First-principles data

We ran r2SCAN on a W interstitial in ordered ZnSe0.25S0.75 [P-43m, cubic] (alloy with an ordered atomic arrangement) and found that its distance from the W atom to its nearest neighbour, S (charge +3) is 2.60 Å, its distance from the W atom to its nearest neighbour, S (charge +2) is 2.64 Å, its distance from the W atom to its nearest neighbour, Zn (charge +1) is 2.60 Å, its distance from the W atom to its nearest neighbour, S (charge 0) is 2.38 Å and its distance from the W atom to its nearest neighbour, S (charge -1) is 2.44 Å.